Computed values

| compound | system | functional | remark | mean bond length of OH bound to 3 cations (at the face with the lower vacuum level) [Å] | mean Bader charge of OH bound to 3 cations (at the face with the lower vacuum level) [e] |
|---|---|---|---|---|---|
| t-HfO₂ (100) slab in vacuum (P42/nmc, 8 cation layers) | indices for (a, b, c) = (3.6, 3.6, 5.2) Å, 4 H₂O(ads) per 37 Å² on each side | r2SCAN+rVV10 | not checked against measurements; it may have no barrier to the lower form; some molecules are loosely bound and turn easily; sensitive to the arrangement of H; only metastable | 2.29 | -0.70 |